Formula	Symmetry	Case	Theory	Result	observed
cesium tin selenide (Cs₂SnSe₃)	C2/m	-	r2SCAN+rVV10	B0 15 GPa	-
La₂CdBi₄ intermetallic	P-4m2	-	r2SCAN+rVV10	net magnetization 0.00 μB/atom	-
IrBi₂ intermetallic	P2₁/c	-	r2SCAN+rVV10	B0 108 GPa	-
rhodium tin sulfide (RhSnS)	P2₁/c	-	G0W0 with spin-orbit coupling	calculated VBM–CBM gap 0.57 eV	-
Sr2Ac2O5	Cmce	-	HSE06	net magnetization 0.00 μB/atom	-
Ru3Ge	P4/mmm	-	PBEsol	modulus of rigidity 152 GPa; Young's modulus E 388 GPa	-
BiTa3O9	Pnma	(101) surface	r2SCAN	ionization potential 5.46 eV	-
Nb₃Mo intermetallic	Pm-3n	(2 1 1) slab	r2SCAN	workfunction 4.05 eV	-
SnGeO4	P-421m	-	HSE06	calculated smallest valence-to-conduction band separation at the same k-point 3.07 eV; calculated fundamental gap including spin–orbit effects 3.07 eV	-
silver mercury gallium sulfide (AgHg₂GaS₄)	I-42m	-	HSE06	E_form -0.44 eV atom⁻¹	-
In3AsSe6	Pm	-	DD-RSH-CAM with spin-orbit coupling	calculated VBM–CBM gap 0.82 eV	-
gallium monotelluride	I4/mmm	-	PBEsol	E_form -0.19 eV atom⁻¹	GaTe (C2/m): formation enthalpy -78 kJ/mol (298 K, calorimetry)
AgCdInPo₃	Cm	-	r2SCAN+rVV10	mean atomic volume 37.0 Å³ per atom	-
silver metatitanate	C2/m	-	HSE06	net magnetization 0.00 μB/atom	-
calcium magnesium sulfide (CaMgS₂)	R-3m	-	r2SCAN	Eb (hydrogenic donor) 57.0 meV; donor Bohr radius 9.8 Å; ε_static (point-charge screening) 12.7	-
CrSn15Te16	Im-3m	-	r2SCAN+rVV10	modulus of rigidity 29 GPa; Young's modulus E 72 GPa	-